Computed values

HSE06 predicts that TiZrTa2Si2 (space group I4mm) has a bulk elastic modulus of 167 GPa. HSE06 predicts that TiPdB (space group No. 164) (remark: doubtful: it includes the strain energy of another functional's geometry) has a formation enthalpy of -0.8 eV atom⁻¹. HSE06 gives Mo3Al2Si4 (space group No. 5) a calculated bandgap of 0.0 eV. PET-MAD-S 1.6 (machine-learned potential) predicts that Zn5STe4 (space group R3m) has an elastic stiffness constant C44 of 23.37 GPa, an isotropic Poisson ratio (VRH) of 0.282, a longitudinal acoustic velocity (polycrystalline average) of 3.970 km s⁻¹, a speed of sound (shear waves, polycrystal) of 2.186 km s⁻¹ and a Debye temperature from elastic constants of 242.7 K. r2SCAN gives ZrRhSi (space group No. 62) a formation enthalpy of -1.2 eV atom⁻¹. PET-OMat-S (machine-learned potential) predicts that Fe2CoGe (space group No. 123) (+1% biaxial strain in (100), no Poisson relaxation) has an E(ε) − E(0) of 2.431 meV/atom and a mean in-plane stress (negative in compression) of 3.189 GPa. SevenNet-l3i5 (machine-learned potential) predicts that Sc3Se2O2 (space group No. 12) (remark: without LO-TO splitting) has a highest phonon wavenumber at q = 0 (without LO–TO splitting) of 389 cm⁻¹. SG4 gives PbSi3 (space group C2/m) a density of electronic states g(E) within roughly 0.4 eV on either side of the Fermi level of 0.159 states/eV per atom. PBEsol predicts that In3AlP2As2 (space group No. 160) (remark: doubtful) has a κ_L along the c axis at 300 K of 12.57 W/m-K. LDA gives La3Bi6SbAs2 (space group No. 12) a density of electronic states g(E) within roughly 0.4 eV on either side of the Fermi level of 0.525 states/eV per atom and an alloy formation enthalpy from the P4/mmm parent compounds LaBi2Sb and LaBi2As of 2.198 meV/atom. PET-MAD-S 1.6 (machine-learned potential) predicts that RbKTl2Au4Te4 (space group No. 12) has an atomic volume of 31 Å³ per atom. HSE06 gives Ba5In (space group No. 123) ((100) in-plane biaxial strain of +1.2%) a lowest zone-center optical phonon frequency (negative if imaginary) of 20.65 cm⁻¹. PBEsol gives TiSiO4 (space group No. 186) a Hill-averaged shear modulus G_H of 25.76 GPa, a VRH-averaged elastic modulus E of 71.98 GPa, an elastic stiffness constant C11 of 153.8 GPa, an elastic stiffness constant C12 of 103.0 GPa and an elastic stiffness constant C13 of 93.70 GPa. r2SCAN predicts that CdZn2S2Se (space group No. 119) (pressurized to 2 GPa) has a κ_l,avg (300 K) of 11.41 W/m-K, a κ_L (⊥ c, 300 K) of 12.83 W/m-K and an average lattice thermal conductivity of the isotopically pure crystal at 300 K of 11.92 W/m-K. B3PW91 gives NaScO2 (space group No. 160) a calculated bandgap of 6.2 eV. r2SCAN gives HfZr3C2As2 (space group No. 156) a mass per unit volume of 7.955 g cm⁻³, an average nearest-neighbor distance of 2.456 Å, an a-axis lattice constant of 3.481 Å, a unit-cell parameter c of 12.46 Å and a mean distance between the zirconium site and the 3 closest atoms of 2.377 Å.